Calculated properties

When MgPd4Al2Si [P4/mmm] is calculated with a learned potential, which relaxed it where DFT didn't, the MLIP-optimized volume is 14.06 A^3/atom, the energy of formation from structural optimisation using only a machine-learning force field is -0.786 eV atom⁻¹ and the ML-potential energy above competing phases at the potential's own optimised structure is 52 meV/atom.

We ran a learned potential, which relaxed it where DFT didn't on BaPdHg [P213] and found that its MLIP-optimized volume is 29.83 A^3/atom, its energy of formation from structural optimisation using only a machine-learning force field is -0.550 eV atom⁻¹ and its ML-potential energy above competing phases at the potential's own optimised structure is 106 meV/atom.

We ran a learned potential, which relaxed it where DFT didn't on LiMg4Ni2Ge [I4/mcm] and found that its MLIP-optimized volume is 17.13 A^3/atom, its energy of formation from structural optimisation using only a machine-learning force field is -0.123 eV atom⁻¹ and its ML-potential energy above competing phases at the potential's own optimised structure is 145 meV/atom.

We ran a learned potential, which relaxed it where DFT didn't on Sc2Be2Si2As [R-3m] and found that its MLIP-optimized volume is 16.38 A^3/atom, its energy of formation from structural optimisation using only a machine-learning force field is -0.536 eV atom⁻¹ and its ML-potential energy above competing phases at the potential's own optimised structure is 164 meV/atom.

When CoBeSi [P-62m] is calculated with a learned potential, which relaxed it where DFT didn't, the MLIP-optimized volume is 10.01 A^3/atom, the energy of formation from structural optimisation using only a machine-learning force field is -0.256 eV atom⁻¹ and the ML-potential energy above competing phases at the potential's own optimised structure is 127 meV/atom.

We ran a learned potential, which relaxed it where DFT didn't on LiTi3Rh2Ga3 [P-62m] and found that its MLIP-optimized volume is 14.71 A^3/atom, its energy of formation from structural optimisation using only a machine-learning force field is -0.581 eV atom⁻¹ and its ML-potential energy above competing phases at the potential's own optimised structure is 61 meV/atom.

When Ba2CaF6 [P-62m] is calculated with a learned potential, which relaxed it where DFT didn't, the MLIP-optimized volume is 15.38 A^3/atom, the energy of formation from structural optimisation using only a machine-learning force field is -4.159 eV atom⁻¹ and the ML-potential energy above competing phases at the potential's own optimised structure is 63 meV/atom.

We ran a learned potential, which relaxed it where DFT didn't on HgPtO3 [Cmcm] and found that its MLIP-optimized volume is 11.56 A^3/atom, its energy of formation from structural optimisation using only a machine-learning force field is -0.495 eV atom⁻¹ and its ML-potential energy above competing phases at the potential's own optimised structure is 60 meV/atom.

We ran a learned potential, which relaxed it where DFT didn't on YIr3ZnSi [P-6m2] and found that its MLIP-optimized volume is 16.27 A^3/atom, its energy of formation from structural optimisation using only a machine-learning force field is -0.673 eV atom⁻¹ and its ML-potential energy above competing phases at the potential's own optimised structure is 107 meV/atom.

We ran a learned potential, which relaxed it where DFT didn't on Lu4IrN2 [I4/mmm] and found that its MLIP-optimized volume is 16.80 A^3/atom, its energy of formation from structural optimisation using only a machine-learning force field is -1.415 eV atom⁻¹ and its ML-potential energy above competing phases at the potential's own optimised structure is 91 meV/atom.

When Li3IrAl2 [P-3m1] is calculated with a learned potential, which relaxed it where DFT didn't, the MLIP-optimized volume is 14.21 A^3/atom, the energy of formation from structural optimisation using only a machine-learning force field is -0.444 eV atom⁻¹ and the ML-potential energy above competing phases at the potential's own optimised structure is 53 meV/atom.

When La2ScSb3Te2 [I4/mmm] is calculated with a learned potential, which relaxed it where DFT didn't, the MLIP-optimized volume is 29.46 A^3/atom, the energy of formation from structural optimisation using only a machine-learning force field is -1.313 eV atom⁻¹ and the ML-potential energy above competing phases at the potential's own optimised structure is 58 meV/atom.

We ran a learned potential, which relaxed it where DFT didn't on Sc3Be2P2 [R-3m] and found that its MLIP-optimized volume is 15.96 A^3/atom, its energy of formation from structural optimisation using only a machine-learning force field is -0.975 eV atom⁻¹ and its ML-potential energy above competing phases at the potential's own optimised structure is 52 meV/atom.

We ran a learned potential, which relaxed it where DFT didn't on SrPb5Bi2 [I4/mmm] and found that its MLIP-optimized volume is 30.52 A^3/atom, its energy of formation from structural optimisation using only a machine-learning force field is -0.224 eV atom⁻¹ and its ML-potential energy above competing phases at the potential's own optimised structure is 40 meV/atom.

When AgCu2S2 [P-42_1m] is calculated with a learned potential, which relaxed it where DFT didn't, the MLIP-optimized volume is 16.55 A^3/atom, the energy of formation from structural optimisation using only a machine-learning force field is -0.152 eV atom⁻¹ and the ML-potential energy above competing phases at the potential's own optimised structure is 51 meV/atom.

When Li4Ba3Ge4 [Immm] is calculated with a learned potential, which relaxed it where DFT didn't, the MLIP-optimized volume is 25.41 A^3/atom, the energy of formation from structural optimisation using only a machine-learning force field is -0.443 eV atom⁻¹ and the ML-potential energy above competing phases at the potential's own optimised structure is 88 meV/atom.

When Ba4Bi4I3 [I4/mmm] is calculated with the learned potential PET-MAD, at its own relaxed structure and not DFT's, the MLIP-optimized volume is 41.02 A^3/atom, the energy of formation from structural optimisation using only a machine-learning force field is -1.348 eV atom⁻¹ and the ML-potential energy above competing phases at the potential's own optimised structure is 66 meV/atom.

We ran the learned potential PET-MAD, at its own relaxed structure and not DFT's on Hf4PdSb [I422] and found that its MLIP-optimized volume is 20.94 A^3/atom, its energy of formation from structural optimisation using only a machine-learning force field is -0.490 eV atom⁻¹ and its ML-potential energy above competing phases at the potential's own optimised structure is 34 meV/atom.

When CaY4P4 [I4/mmm] is calculated with a learned potential, which relaxed it where DFT didn't, the MLIP-optimized volume is 24.77 A^3/atom, the energy of formation from structural optimisation using only a machine-learning force field is -1.600 eV atom⁻¹ and the ML-potential energy above competing phases at the potential's own optimised structure is 42 meV/atom.

We ran a learned potential, which relaxed it where DFT didn't on Os2AlP [P4/mmm] and found that its MLIP-optimized volume is 12.89 A^3/atom, its energy of formation from structural optimisation using only a machine-learning force field is -0.228 eV atom⁻¹ and its ML-potential energy above competing phases at the potential's own optimised structure is 203 meV/atom.

When CaNiAl [Cmcm] is calculated with a learned potential, which relaxed it where DFT didn't, the MLIP-optimized volume is 19.01 A^3/atom, the energy of formation from structural optimisation using only a machine-learning force field is -0.365 eV atom⁻¹ and the ML-potential energy above competing phases at the potential's own optimised structure is 83 meV/atom.

When LaIrSb [I4_1md] is calculated with a learned potential, which relaxed it where DFT didn't, the MLIP-optimized volume is 24.60 A^3/atom, the energy of formation from structural optimisation using only a machine-learning force field is -0.890 eV atom⁻¹ and the ML-potential energy above competing phases at the potential's own optimised structure is 76 meV/atom.

When KPdSb [P6_3/mmc] is calculated with a learned potential, which relaxed it where DFT didn't, the MLIP-optimized volume is 29.62 A^3/atom, the energy of formation from structural optimisation using only a machine-learning force field is -0.324 eV atom⁻¹ and the ML-potential energy above competing phases at the potential's own optimised structure is 232 meV/atom.

We ran a learned potential, which relaxed it where DFT didn't on NbMoSiP [P3m1] and found that its MLIP-optimized volume is 15.21 A^3/atom, its energy of formation from structural optimisation using only a machine-learning force field is -0.598 eV atom⁻¹ and its ML-potential energy above competing phases at the potential's own optimised structure is 162 meV/atom.